First-principles data

* o-HfO2 (Pca2_1, no. 29), Ta substituting for Hf adjacent to Sc substituting for Hf, charge -1, spin 1/2, about C1 symmetry, nucleus: Hf with 7 O at 2.03 to 2.26 Å, 3.41 Å from the atom with the most spin: r²SCAN on HSE06 geometries (remark: hardly checked against measurements for such a metal; the electron may be partly the host's own; the isotropic part lacks core polarization) ¹⁷⁷Hf Fermi contact hyperfine interaction 5.23 MHz, ¹⁷⁷Hf anisotropic hyperfine parameter b (A∥ = a + 2b) -0.26 MHz